When Bi3S4 (R-3m, no. 166) is calculated with r2SCAN+rVV10, the formation energy is -0.32 eV per atom.

When VS (vanadium monosulfide) (P63/mmc, no. 194) is calculated with DFT-HSE06, the calculated band gap is 2.67 eV.

When the Zr5C3As2(01-12) surface (R-3m, no. 166) is calculated with DFT-PBEsol, the work function is 4.16 eV.

We ran DFT-r2SCAN on CrFe3B2 (Fmm2, no. 42) and found that its density is 7.27 g/cm³, its energy above competing phases is 95 meV/atom, its cohesive energy is 5.15 eV/atom and its states at Fermi level is 0.56 per eV per atom.

When LaSBr (lanthanum sulfide bromide) (Pbca, no. 61) is calculated with DFT-r2SCAN, the magnetic moment is 0.00 μB per atom.

We ran DFT-r2SCAN on MnNi5 (Cmmm) and found that its magnetic moment is 1.17 μB per atom.

We ran r2SCAN+rVV10 on Ag24AuP7Te32 (P1, no. 1) and found that its volume is 28.7 Å³ per atom.

We ran r2SCAN+rVV10 on MoPd3 (R-3m, no. 166) and found that its shear modulus is 59 GPa and its Young's modulus is 162 GPa.

When CoAl2O4 (Fd-3m) is calculated with DFT-r2SCAN, the density is 4.43 g/cm³, the energy above competing phases is -12 meV/atom and the cohesive energy is 6.04 eV/atom. Measurements on CoAl2O4 (Fd-3m) find a density of 4.37 g/cm³ (cubic).

We ran r2SCAN+rVV10 on Ag3Sn4Se8 (C2/m, no. 12) and found that its shear modulus is 25 GPa and its Young's modulus is 66 GPa.

We ran r2SCAN+rVV10 on BaCu3Sb2 (C2/m, no. 12) and found that its magnetic moment is 0.00 μB per atom.

When the BaBiO2Cl(010) surface (Cmcm, no. 63) is calculated with r2SCAN+rVV10, the semilocal electron affinity is 2.36 eV and the semilocal ionisation energy is 6.05 eV.

When Mg3Al4Ir(HPO4)4(PO4)4·8H2O (P1, no. 1) is calculated with DFT-r2SCAN (remark: the magnetic order is undecided), the magnetic moment is 0.01 μB per atom.

We ran DFT-r2SCAN on Sr15MnGe16O48 (Cm, no. 8) (remark: the magnetic order is undecided) and found that its magnetic moment is 0.06 μB per atom.

We ran the study of a defect in HSE06 (with r2SCAN's lattice and size correction) on substitutional Ge on the Sb site in BaSb2Se4 (P21/c, no. 14) and found that its defect's acceptor level by HSE06, above the valence-band top is 0.66 eV, its defect's deepest level by HSE06, from the nearer band edge is 0.66 eV and its Ge's donor level below the conduction-band bottom, by HSE06 is 1.14 eV.

We ran DFT-HSE06 on CsAuSiSe3 (C2/m) and found that its calculated band gap is 2.34 eV.

When NaPrMo2O8 (I-4) is calculated with DFT-r2SCAN, the density is 4.93 g/cm³ and the energy above competing phases is -41 meV/atom.

When the (10-11) surface of Ca2Pt8P (P-6m2) is calculated with DFT-r2SCAN, the surface energy is 1.33 J/m².

When Ti3NbAl2C2 (P3m1) is calculated with DFT (LDA), the volume is 13.5 Å³ per atom.

When stannite Cu2ZnGeS4 (I-42m) is calculated with r2SCAN+rVV10, the volume is 18.3 Å³ per atom.

When Co2ReTe4 (C2/m, no. 12) is calculated with r2SCAN+rVV10, the volume is 23.0 Å³ per atom.

When the (001) surface of AgSn2As3 (Cc) is calculated with DFT-r2SCAN, the surface energy is 0.59 J/m².

When the C6Te2F12(11-2) surface (P21/c, no. 14) is calculated with r2SCAN+rVV10, the surface energy is 0.13 J/m².

When the Mg3Hg12TiS16(001) surface (I-43m, no. 217) is calculated with r2SCAN+rVV10, the surface energy is 0.41 J/m².

When NbWO5 (P-1, no. 2) is calculated with DFT-r2SCAN, the volume is 12.3 Å³ per atom.

We ran DFT-r2SCAN on pyrochlore lutetium hafnate and found that its shear modulus is 103 GPa and its Young's modulus is 261 GPa.

When Tb2Co2In (Cmmm) is calculated with DFT-r2SCAN, the shear modulus is 39 GPa and the Young's modulus is 100 GPa.

When Sr2AgIn3 (Cm, no. 8) is calculated with DFT-r2SCAN, the volume is 28.7 Å³ per atom.

When Tl2LaAg2Te4 (C2/m, no. 12) is calculated with r2SCAN+rVV10, the shear modulus is 13 GPa and the Young's modulus is 35 GPa.

We ran DFT-r2SCAN on NaCaPt2Ge (Cc, no. 9) and found that its magnetic moment is 0.00 μB per atom.

We ran DFT-r2SCAN on MgPd14Ga (P4/mmm, no. 123) and found that its density is 11.05 g/cm³, its energy above competing phases is 16 meV/atom, its cohesive energy is 4.12 eV/atom and its states at Fermi level is 1.13 per eV per atom.

We ran r2SCAN+rVV10 on a neutral Sn vacancy in Ba2SnTe3 (P-3m1) (Sn-rich) and found that its formation energy is 2.33 eV.